Computed values

| Compound | Symmetry | Functional | Result |
|---|---|---|---|
| CoNi2Rh | Ama2 | r²SCAN | stiffness coefficient c11 404 GPa; stiffness coefficient c12 149 GPa; stiffness coefficient c13 148 GPa; stiffness coefficient c22 355 GPa; stiffness coefficient c23 185 GPa; stiffness coefficient c33 335 GPa |
| CaAg2CrF8 | P2/m | r2SCAN+U | stiffness coefficient c44 10.6 GPa; stiffness coefficient c55 26.7 GPa; stiffness coefficient c66 18.7 GPa; stiffness coefficient c15 -13.8 GPa; stiffness coefficient c25 0.3 GPa; stiffness coefficient c35 0.0 GPa |